| crystal | case | functional | remark | result |
|---|---|---|---|---|
| the second intermediate in the aqueous cleavage of the Si-N bond of SiF3-NHBH2 (a cluster model of SiBN) by acid hydrolysis with H3O⁺ | 3 further explicit waters, etchant at 1 mol/L, associative path; at this point: adduct | ωB97M-V/SMD//B3LYP-D4 | - | Si-N Wiberg bond order (bond to the leaving group) 0.64; intrinsic atomic orbital charge on the central Si 1.95 e; intrinsic atomic orbital charge on the leaving N -0.94 e |
| the first transition state in the aqueous cleavage of the Si-N bond of SiF3-NHSiH3 (a cluster model of silicon nitride) by water | 6 further explicit waters, in pure water, associative path; at this point: Si-O forms and H transfer | ωB97M-V/SMD//B3LYP-D4 | the vibrations don't confirm a saddle | Si-N Wiberg bond order (bond to the leaving group) 0.87; intrinsic atomic orbital charge on the central Si 2.07 e; intrinsic atomic orbital charge on the leaving N -1.22 e |
| second reaction intermediate for cleavage of the Si–N bond in Si(NH2)2(OH)-NHSiH3 (silicon nitride cluster model) by HF2⁻ in aqueous solution | 2 further explicit waters, etchant at 1 mol/L, associative path; at this point: adduct | ωB97M-V/SMD//B3LYP-D4 | - | Si-N Wiberg bond order (bond to the leaving group) 0.58; intrinsic atomic orbital charge on the central Si 1.81 e; intrinsic atomic orbital charge on the leaving N -1.16 e |
| the first intermediate in the aqueous cleavage of the Si-N bond of Si(NHSiH3)(OH)2-NHSiH3 (a cluster model of silicon nitride) by two HF | 3 further explicit waters, etchant at 1 mol/L, its parts already together, associative path; at this point: adduct | ωB97M-V/SMD//B3LYP-D4 | - | Si-N Wiberg bond order (bond to the leaving group) 0.78; intrinsic atomic orbital charge on the central Si 1.84 e; intrinsic atomic orbital charge on the leaving N -1.18 e; Si-F Wiberg bond order (new bond) 0.49 |